formula & symmetry & functional & result \\
\hline
Mg3RuPd2Si3 & P-62m & SCAN & density of states within about 0.2 eV of the Fermi level 0.395 states/eV per atom \\
1T-VS$_{2}$ & - & r2SCAN meta-GGA & density of states within about 0.2 eV of the Fermi level 0.729 states/eV per atom; mean Fermi velocity 3.101 10⁵ m/s \\